HISS+SOC predicts that ZnGa2Se3S (space group Cm) has a volume of 23.0 Å³ per atom.

r2SCAN meta-GGA gives CoNiB2 (space group Amm2) a density of states within about 0.2 eV of the Fermi level of 0.485 states/eV per atom, a mean Fermi velocity of 3.500 10⁵ m/s, a Drude plasma energy (mean over directions) of 4.989 eV and a resistivity times mean free path, ρλ (mean over directions) of 8.044 10⁻¹⁶ Ω m².

HLE17 predicts that HfSn3S3Se5 (space group P3m1) has a computed smallest direct gap of 1.038 eV.

GGA-PBEsol predicts that CuIr3 (space group Cmmm) (uniaxial [100] strain of +1.2%) has a volume of 13.6 Å³ per atom.